When one impact of a neutral 75 eV Ar atom on clean (100) surface of silicon with buckled dimers in a p(2×2) arrangement (incident along the normal, aimed at a point 0.1 Å from the middle of the widest gap between the top atoms, on a line that passes 2.00 Å from Si 1.4 Å below the top and 0.10 Å from Si 2.7 Å below the top, slab at 0 K, depths below the host's highest atom, negative above it) is calculated with r2SCAN molecular dynamics (remark: the slab is thin for this impact; one trajectory, not a mean), the depth coordinate of the projectile at time 0.7 fs is -2.17 Å, the depth coordinate of the projectile at time 4.1 fs is -1.52 Å, the depth coordinate of the projectile at time 7.5 fs is -0.87 Å, the depth coordinate of the projectile at time 10.9 fs is -0.22 Å, the depth coordinate of the projectile at time 14.4 fs is 0.43 Å and the depth coordinate of the projectile at time 18 fs is 1.07 Å.